Simulation summary

wurtzite zinc sulfide / DFT-r2SCAN / κl,avg (300 K) 37.05 W/m·K / κL along the c axis at 300 K 37.13 W/m·K / direction-averaged lattice contribution to the thermal conductivity at 300 K with every element isotopically pure 41.05 W/m·K; vs experiment: ZnS (F-43m): thermal conductivity 27 W/(m K) (m-ZnS grade); ZnS (phase not stated): thermal conductivity 27 W/(m K) (polycrystal, CVD, multispectral grade)
Mg4RhZn (space group P4/mmm) / r2SCAN+SOC / cell volume per atom 17.8 A^3/atom
molybdenum triboride (space group R-3m, No. 166), biaxial ε∥ = +1.6%, (0001) plane / DFT-r2SCAN (remark: without LO-TO splitting) / ω_max(Γ) 898 cm⁻¹
Al4GaSb5 (space group I-4m2, No. 119) / SCAN / CBM effective mass 0.13 m_e